First-principles data

Q: What does GGA-PBEsol give for K incorporated on the Rb sublattice (10-fold site) in Rb3As2 (space group C2/c) (site fraction 1/18)?
A: The density of states within about 0.4 eV of the Fermi level is 0.815 states/eV per atom.

Task: estimate the GGA-PBEsol result for WMnFe4 (space group F-43m).
Answer: density of states within about 0.4 eV of the Fermi level 1.188 states/eV per atom, spin polarisation near the Fermi level -16.68 % and largest spin moment on one atom 2.929 μB

Task: estimate the HSE result for F substituting for O (site 8 of 8) in HfNbTi2O8 (space group Pmm2) (1 in 16).
Answer: density of states within about 0.4 eV of the Fermi level 0.133 states/eV per atom

Task: estimate the GGA-PBEsol result for Mo2WNi3P3 (space group Amm2).
Answer: density of states within about 0.4 eV of the Fermi level 0.634 states/eV per atom and energy of mixing from WNiP and MoNiP in the P-62m structure -2.335 meV/atom

Task: estimate the optPBE-vdW result for TaPtSe2Te2 (space group P-3m1).
Answer: density of states within about 0.4 eV of the Fermi level 0.388 states/eV per atom

Q: What does r2SCAN+rVV10 give for nickel cobalt sulfide (NiCo2S4) (space group I41/amd)?
A: The density of states within about 0.4 eV of the Fermi level is 0.540 states/eV per atom.

Task: estimate the HISS result for Ti2Pt2NiCuAl2 (space group P-4m2).
Answer: density of states within about 0.4 eV of the Fermi level 0.366 states/eV per atom

Q: What does r2SCAN+SOC give for H_i^0 in Hf3P (space group Cmcm) (24-atom cell)?
A: The density of states within about 0.4 eV of the Fermi level is 0.551 states/eV per atom.